When the oxygen–magnesium complex (Oᵢ–Mg_Si) in 4H-SiC [P6₃mc, No. 186] (4H polytype, charge +1, Cs symmetry, atom: the defect's O, with 1 C, 1 Si and 1 Mg as neighbours) is calculated with r2SCAN, the Einstein wavenumber ν̃_E in the stiffest direction with the remaining atoms held fixed is 904 cm⁻¹, the middle principal Einstein frequency of the atom with the rest of the lattice held fixed is 596 cm⁻¹ and the lowest principal Einstein frequency of the atom with the rest of the lattice held fixed is 281 cm⁻¹.